DFT-PBEsol predicts that PdNiSr6Ca2 [#38] has an avg. distance from Ni to its 6 NNs of 2.876 Å.